{"compound": "NbSi2", "space_group": "P6422", "system": "(10-11) surface, outer planes as cut: NbSi/Si/Si2/Si at depths of 0.0/0.5/1.2/1.8 Å", "method": "rev-vdW-DF2", "remark": "not checked against measurements", "vacuum work function [eV]": 4.23, "lab value": "NbSi2 (P6222): work function 4.19 eV (298 K)"}
{"compound": "gas-phase reaction Ti(CH3)Cl3 + HCl → TiCl4 + CH4", "method": "CCSD(T)//ωB97X-D3(BJ)", "remark": "the same calculation in ωB97M-V missed its lab check on activation energies; its basis overbinds saddles with such heavy atoms, so the barrier is probably too low", "activation enthalpy ΔH‡ at 298 K for the singlet pathway from isolated reactants [kJ mol⁻¹]": 56.7}